| Crystal | Symmetry | System | lab value | Method | Remark | Result |
|---|---|---|---|---|---|---|
| Mo3ReS8 | Imm2 | - | - | vdW-DF | - | density of states within about 0.4 eV of the Fermi level 0.289 states/eV per atom |
| Fe₄AsP | P4mm, tetragonal | +1.2% (001) biaxial strain | - | revPBE | - | density of states within about 0.4 eV of the Fermi level 0.962 states/eV per atom; largest spin moment on one atom 2.085 μB |
| Hf₄ZrW₃C₈ | Cm, monoclinic | -1.2% (001) biaxial strain | - | r²SCAN | - | density of states within about 0.4 eV of the Fermi level 0.243 states/eV per atom |
| WMoC | Pna2₁, orthorhombic | - | - | r²SCAN | - | density of states within about 0.4 eV of the Fermi level 0.494 states/eV per atom |
| Fe₂CoCu | P4/mmm, tetragonal | - | - | GGA-PBEsol | - | density of states within about 0.4 eV of the Fermi level 0.863 states/eV per atom; spin polarisation near the Fermi level -23.54 %; largest spin moment on one atom 2.483 μB; energy relative to the Pmmm order -8.732 meV/atom |
| Zr₂GeSiS₈ | Pmmm, orthorhombic | - | - | revPBE | - | density of states within about 0.4 eV of the Fermi level 0.238 states/eV per atom |
| W₂MoN₃ | P3m1, trigonal | -2% (0001) biaxial strain | - | AM05 | - | density of states within about 0.4 eV of the Fermi level 0.632 states/eV per atom; mean in-plane stress, positive in tension -9.811 GPa |
| HfZrCN | Pm | -1% uniaxial strain along [010] | - | GGA-PBE | - | density of states within about 0.4 eV of the Fermi level 0.235 states/eV per atom |
| Ti3NiSi8 | Pm-3m | on the lattice of Co3NiSi8 | - | LDA | - | density of states within about 0.4 eV of the Fermi level 0.575 states/eV per atom |
| Ru₄RhCoAl₆ | P4mm, tetragonal | (001) biaxial strain, ε_∥ = +2.25%, ε_⊥ = 0 | - | WC | doubtful | density of states within about 0.4 eV of the Fermi level 0.579 states/eV per atom |
| TaSbSe₅ | Cmcm, orthorhombic | - | - | GGA-PBE | - | density of states within about 0.4 eV of the Fermi level 0.398 states/eV per atom |
| HfW3S4O4 | Cmmm | - | - | GGA-PBEsol | - | density of states within about 0.4 eV of the Fermi level 0.396 states/eV per atom |
| monoclinic Ag₂Te | - | shear strain of +4.5% between the [010] and [100] directions | - | GGA-PBE | doubtful | density of states within about 0.4 eV of the Fermi level 0.080 states/eV per atom |
| CdGe₂ZnO₄ | P4mm, tetragonal | at 3 GPa | - | TPSS | - | density of states within about 0.4 eV of the Fermi level 0.086 states/eV per atom |
| TaMo₃S₈ | P6̄m2, hexagonal | - | - | GGA-PBE | doubtful | density of states within about 0.4 eV of the Fermi level 0.174 states/eV per atom |
| MnFe2Pt2Ni7 | Pmmm | on the lattice of MnFe2Co2Ni7 | - | LDA | - | density of states within about 0.4 eV of the Fermi level 0.947 states/eV per atom; spin polarisation near the Fermi level -26.16 %; largest spin moment on one atom 3.049 μB |
| Hf₂TaC₃ | C2/m, monoclinic | ordering with C2/m symmetry, 44% of pairs unlike | - | optB88-vdW | - | density of states within about 0.4 eV of the Fermi level 0.228 states/eV per atom |
| CaPt₂Al₉ | P6/mmm, hexagonal | -1% (0001) biaxial strain | - | GGA-PBE | doubtful | density of states within about 0.4 eV of the Fermi level 0.317 states/eV per atom |
| B2 MnZn | - | -3.6% (001) biaxial strain | unstrained Mn0.50Zn0.50 (alloy, β1, CsCl type, Pm-3m): ordered moment = 3.4 μB (for Mn, canted, total Mn moment, neutron diffraction) | GGA-PBEsol | - | density of states within about 0.4 eV of the Fermi level 0.639 states/eV per atom; largest spin moment on one atom 3.339 μB |
| TiSn₃S₄Te₄ | C2/m, monoclinic | shear strain of +5.4% between the [100] and [010] directions | - | LAK | - | density of states within about 0.4 eV of the Fermi level 0.320 states/eV per atom |
| V2Ti2S7Se | P3m1 | - | - | PBE+D3(BJ) | - | density of states within about 0.4 eV of the Fermi level 0.442 states/eV per atom; spin polarisation near the Fermi level 12.99 %; largest spin moment on one atom 0.655 μB |
| Zr₃VN₄ | Pm3̄m, cubic | -0.5% (001) biaxial strain | - | GGA-PBE | - | density of states within about 0.4 eV of the Fermi level 0.286 states/eV per atom; largest spin moment on one atom 1.655 μB; energy relative to the unstrained cell 1.122 meV/atom; mean in-plane stress, positive in tension -3.029 GPa |
| Nb₃W₃C₂N₄ | Cm, monoclinic | +0.75% (001) biaxial strain | - | optB88-vdW | - | density of states within about 0.4 eV of the Fermi level 0.178 states/eV per atom |
| CuGaO₂ | P3m1, trigonal | - | - | r2SCAN+D3(BJ) | - | density of states within about 0.4 eV of the Fermi level 0.323 states/eV per atom; spin polarisation near the Fermi level -37.77 %; largest spin moment on one atom 0.358 μB |
| Ta3WS8 | Imm2 | - | - | LDA | - | density of states within about 0.4 eV of the Fermi level 0.505 states/eV per atom |
| Al6N5P | P3m1 | +1% biaxial strain in the (0001) plane | - | GGA-PBE | - | density of states within about 0.4 eV of the Fermi level 0.059 states/eV per atom |
| RuCo₃Si₈ | R3̄m, rhombohedral | at 6 GPa | - | r²SCAN | - | density of states within about 0.4 eV of the Fermi level 0.308 states/eV per atom |
| NiSbS | P213 | +2.4% biaxial strain in the (001) plane | - | GGA-PBEsol | - | density of states within about 0.4 eV of the Fermi level 0.458 states/eV per atom; energy relative to the unstrained cell 12.75 meV/atom; mean in-plane stress, positive in tension 5.072 GPa |
| Si6C5Ge | Cm | +3% shear strain between [100] and [010] | - | GGA-PBE | - | density of states within about 0.4 eV of the Fermi level 0.086 states/eV per atom; energy relative to the unstrained cell 3.324 meV/atom; shear stress 2.914 GPa |
| NbP₄ | P4/mmm, tetragonal | - | - | PW91 | - | density of states within about 0.4 eV of the Fermi level 0.389 states/eV per atom |
| In₈WSSe₆ | P3m1, trigonal | shear strain of +2.25% between the [11̄00] and [112̄0] directions | - | r²SCAN | - | density of states within about 0.4 eV of the Fermi level 0.230 states/eV per atom |
| WS₃ | P6/mmm, hexagonal | - | - | r²SCAN | - | density of states within about 0.4 eV of the Fermi level 0.485 states/eV per atom |